Computed values

- β-silicon nitride, Ag_Si, charge 0, spin 3/2, about Cs symmetry, nucleus: N with 2 Si at 1.73 Å and 1 Ag at 1.97 Å, with the most spin: PBEsol on HSE06 geometries isotropic hyperfine parameter A_iso of ¹⁴N 11.7 MHz, ¹⁴N anisotropic hyperfine constant b (A∥ = a + 2b) -5.52 MHz, ¹⁴N NQCC -0.84 MHz, net spin within the atom's Voronoi cell 0.645 electrons